{"compound": "LaY2Ir", "space_group": "Pnma", "system": "193Ir Mössbauer spectrum", "method": "r2SCAN", "Ir Mössbauer isomer shift with respect to iridium metal [mm/s]": 2.65, "QS(Ir) [mm/s]": 5.34, "EFG Vzz (Ir) [×10²¹ V/m²]": 33.8, "Ir-site field-gradient asymmetry parameter": 0.38}
{"compound": "SrGa2Te4", "space_group": "Cccm, No. 66", "system": "positive charge carriers (holes)", "method": "HSE06 with spin–orbit coupling", "peak relaxation-time-normalized power factor at 300 K with S at least 100 μV K⁻¹ in absolute value [×10¹⁰ W/(m K² s)]": 5.2}
{"compound": "amorphous Hf0.3333O0.6667", "system": "Hf-site Co (Co_{Hf}), averaged over sites", "method": "HSE06", "remark": "this method missed its lab check; a learned potential made the glass; often inside a band", "ε_vert(-2→-3) − E_VBM [eV]": 5.90, "vertical charge transition level below the CBM, charge -2 to -3 [eV]": -0.32}
{"compound": "LaIrCuGa5", "space_group": "Imm2, No. 44", "method": "r2SCAN", "EFG Vzz (Ir) [×10²¹ V/m²]": -3.93, "Ir-site field-gradient asymmetry parameter": 0.05}
{"compound": "ScSb3S6", "space_group": "P21/m, No. 11", "method": "HSE06 with spin–orbit coupling", "intrinsic σ/τ at 600 K [×10¹⁸ per Ω m s]": 1e-05}
{"compound": "ZnAl2SeS3", "space_group": "P1, No. 1", "method": "r2SCAN", "one-dimensional rms displacement of Zn atoms at 298 K [Å]": 0.107, "one-dimensional rms displacement of Al atoms at 298 K [Å]": 0.093, "one-dimensional rms displacement of Se atoms at 298 K [Å]": 0.094, "one-dimensional rms displacement of S atoms at 298 K [Å]": 0.096}
{"compound": "ZrTaN", "space_group": "P4/nmm, No. 129", "method": "r2SCAN", "lowest volume plasmon energy Ep [eV]": 17.02}
{"compound": "FrVS3", "space_group": "P-1", "method": "r²SCAN+rVV10 shifted to the HSE06 gap", "computed absorption onset energy minus bandgap [eV]": 0.03, "lowest photon energy with direct absorption coefficient α_dir ≥ 10 μm⁻¹ [eV]": 1.72, "absorption coefficient at 589 nm from direct transitions [per μm]": 12, "limiting efficiency of a 0.5-micrometre-thick solar cell based on the direct absorption spectrum [%]": 29.6}
{"compound": "NbV2Sn", "space_group": "Ama2, No. 40", "method": "r²SCAN with spin–orbit coupling", "orbital magnetic moment of niobium with spins along [−0.61 1 0] [Bohr magnetons]": -0.008}
{"compound": "I-42d ZnGeP2(101) on I-42d CuAlS2(101), fit 2", "method": "r²SCAN+rVV10", "remark": "this method missed its lab check", "valence band offset Ev(ZnGeP2) − Ev(CuAlS2) [eV]": 0.30, "conduction band offset Ec(ZnGeP2) − Ec(CuAlS2) [eV]": -0.54}
{"compound": "Fe3RhPd2", "space_group": "Cmmm, No. 65", "method": "r2SCAN", "universal elastic anisotropy index": 0.83}
{"compound": "CrFeP", "space_group": "Pnma, No. 62", "method": "r2SCAN", "Néel temperature TN [K]": 807, "maximum spin-wave velocity [km s⁻¹]": 73, "lowest magnon propagation speed [km s⁻¹]": 34}